compound  symmetry  method  static dielectric constant
rhombohedral ordered Mg0.5Cd0.5S  R-3m  PBEsol  21.4